Computed values

Q: What does HISS give for a sheet of Hf4VS8Se2 (space group Cm) (2 layers) (remark: doubtful: the reference from which the result counts may be unsound)?
A: The ionisation energy is 6.88 eV.

Q: What does DFT (r2SCAN) give for the (010) surface of Cr2Ag2SbS6 (space group C2/m) (10.7 Å film)?
A: The ionisation energy is 5.25 eV.

Task: estimate the DFT (PBEsol) result for the (110) surface of tetragonal Ga2SiSe (space group #122) (6.0 Å film).
Answer: ionisation energy 4.99 eV

Task: estimate the DFT-LDA result for the (010) surface of CsNa2F3 (space group Immm) (11.4 Å film).
Answer: ionisation energy 6.19 eV